Simulation summary

crystal	symmetry	case	method	result
MgSc32Sb31	Im-3m, cubic	-	r2SCAN	formation energy -0.7 eV per atom
K2Si(01-12) slab	R-3m, rhombohedral	-	r²SCAN+rVV10	E_surf 0.3 J/m^2
Y3As2Te	P-3m1, trigonal	carbon at an interstitial site	r²SCAN+rVV10	effective volume of one added carbon atom 15.2 Å³; Δμ_tot of the cell upon incorporation of a single C atom 0.00 μB
Tc3Sc2Si4	P21/c, monoclinic	carbon at an interstitial site	r2SCAN	E_bind (single C interstitial) -1.42 eV; effective volume of one added carbon atom 5.8 Å³; Δμ_tot of the cell upon incorporation of a single C atom 0.00 μB